Computed values

HSE06 ΔSCF on r2SCAN+rVV10 geometries predicts that a surface Cl atom (bonded to In of the adsorbate; 2.6 Å above the adsorbate-free surface's top heavy atom) beside reacted InMe3 (split into C2H6ClIn (with Cl from the slab, with no bond to the surface) and CH3 (on Si)) on 2×1-reconstructed Si(100) slab with both atoms of every dimer singly Cl-terminated (surface coverage 0.85 nm⁻²) (remark: its lab check passed, but had no case like this; other products may be lower) has a Cl 2p3/2 binding energy (referenced to the vacuum level of the adsorbate-free surface, calibrated to one measured line) of 203.22 eV.

DFT-LDA gives Fe-substituted polar orthorhombic ZrO₂ with Fe on 18.8% of cation sites and 4.69% of the O sites vacant to compensate it (stress-free, one Zr₂₆Fe₆O₆₁ SQS, homogeneous ferroelectric reversal, oxygen shifting across the cation planes via the Pbcm phase) (remark: not checked against measurements) an energy barrier for polarization reversal of 112.7 meV per formula unit and a relative energy of the reversed state (initial state = 0, dopants not redistributed) of 24.0 meV per formula unit.

HSE06 hybrid DFT gives an Ir dopant on a Si site (Ir_Si) in beta-Si₃N₄ (P6₃/m) (spin state with total moment 1 μB for defect charge -2 and 0 μB for defect charge -3, metastable form of the defect at charge -2) (remark: the spin is unsure; such values missed their lab check) a Franck–Condon relaxation energy in charge state -2 after a vertical transition from charge state -3 of 1.46 eV and a Franck–Condon relaxation energy in charge state -3 after a vertical transition from charge state -2 of 1.05 eV.

BEEF-vdW on rev-vdW-DF2 geometries predicts that an ordered monolayer of the thiol C11H22S (R-SH → RS* + H*, R = undec-10-enyl, H* on a surface anion) on bare monoclinic HfO₂(1̄11) substrate (areal density 2.29 nm⁻², 1-molecule supercell) (remark: this kind of calculation missed its lab check; such changes were mostly too negative) has a work function shift relative to the uncoated surface, from the vacuum potential step in the absence of band bending of -0.67 eV.

rev-vdW-DF2 gives the reaction NH3* → NH2* + H* on Ru(0001) precovered with 5.9 NH per nm² (1.02 nm² cell) (remark: not checked against measurements; the layer rearranges into a lower form than its reference) a reaction energy relative to isolated adsorbed species, without coadsorbate interactions of -0.19 eV.

scalar-relativistic r2SCAN gives an isolated system of one neutral gallium atom and one neutral cesium atom (Cs → Ga (at rest), vs. E_lab, classical scattering on the repulsive part of V(r), lowest state found) (remark: not checked against measurements) a S_n at 291 eV of 646 eV Å², a S_n at 872 eV of 1190 eV Å², a S_n at 2906 eV of 2190 eV Å² and a S_n at 8719 eV of 3450 eV Å².

B3LYP-D4/C-PCM gives the third transition state in the aqueous cleavage of the Si-O bond of SiF3-OB(OH)3⁻ (a cluster model of borosilicate glass) by OH⁻ (3 further explicit waters, etchant at 1 mol/L, associative path; at this point: 2 H transfers) (remark: continuum solvation is poor at so high a charge) a Si-O bond distance (bond to the leaving group) of 1.773 Å and a magnitude of the imaginary wavenumber of 777 cm-1.

transition-state theory on r2SCAN+rVV10 gives the reaction O-H* + HfCl4 → O-HfCl3* + HCl at a full inhibitor layer of 1,3-dimethylimidazol-2-ylidene (bound by IMe + H* → C5H9N2*; 0.7 per nm²) on a-SiO₂ with a surface OH coverage of 4.1 per nm² (1.45 nm² supercell, gas pressure 10 Pa) (remark: not checked against measurements; one patch of a glass that a learned potential made; the slab has a lower form; with estimated vibrations) an Arrhenius E_a of the reaction from the adsorbed state at 250 °C of 0.83 eV, a log10(A / s⁻¹) for the reaction from the adsorbed state at 250 °C of 13.1, a log10 k_fwd (k_fwd in s⁻¹, adsorbed reactant) at 250 °C of 5.1, a log10 k_r (reverse reaction, k_r in s⁻¹) at 250 °C of 9.7, an Arrhenius-form activation energy for release of the gaseous product from the surface at 250 °C of 0.31 eV and a log₁₀ of the Arrhenius prefactor for desorption of the gaseous reaction product, in s⁻¹, at 250 °C of 15.6.